DFT results

Formula & Case & Method & Remark & log10 kf(200 °C) in s⁻¹ & log10 kf(300 °C) in s⁻¹ & log10 kf(400 °C) in s⁻¹ & Base-10 logarithm of the per-site reverse rate constant in s⁻¹ at 300 °C and unit coverages \\
\hline
fragmentation of a C6 chain adsorbed on Ir(111) into surface-bound CCCCC and an adsorbed carbon monomer & chain-C6: a chain of bare carbon atoms & harmonic transition-state theory on rev-vdW-DF2 & this method missed its lab check on barriers & -1.5 & 1.0 & 2.9 & 0.4 \\